With GGA-PBEsol, we obtain for rhombohedral yttrium cobalt silver oxide Y₂CoAgO₆ (space group R-3, rhombohedral) (remark: doubtful) a maximum spin magnetic moment on a single atom of 0.882 μB.